Computed values

[DD-PBE0 on HSE06 geometries] bixbyite diindium trioxide (space group Ia3̄, no. 206), O self-interstitial paired with a H interstitial, charge 0, spin 1/2, about C1 symmetry, nucleus: In with 6 O at 2.13 to 2.21 Å, 2.13 Å from the atom with the most spin (remark: this charge is never the stable one): quadrupole coupling eQVzz/h of ¹¹⁵In = 225 MHz, net spin on the atom (in its Voronoi cell) = -0.006 electrons
[PBEsol on HSE06 geometries] indium gallium zinc oxide (space group P2/m, no. 10), Zn antisite on the Ga site paired with N substituting for O, Ga and Zn ordered in rows, charge +1, spin 1/2, on the O site with 2 Ga and 2 Zn at a mean 1.99 Å, about Cs symmetry, nucleus: In with 6 O at 2.11 to 2.21 Å, 2.97 Å from the atom with the most spin (remark: this charge is never the stable one): quadrupole coupling eQVzz/h of ¹¹⁵In = 133 MHz, net spin on the atom (in its Voronoi cell) = 0.000 electrons